First-principles data

1. 3C-SiC, P–vacancy complex (P_Si–Va_C), 3C polytype, charge 0, spin 1/2, about Cs symmetry, nucleus: C with 4 Si at 1.87 to 1.88 Å, 1.87 Å from the atom with the most spin: PBEsol on HSE06 geometries (remark: another electronic state than HSE06's) isotropic HFCC for ¹³C 35.4 MHz, ¹³C anisotropic hyperfine parameter b (A∥ = a + 2b) 1.11 MHz, N↑ − N↓ in the atom's Voronoi cell 0.019 electrons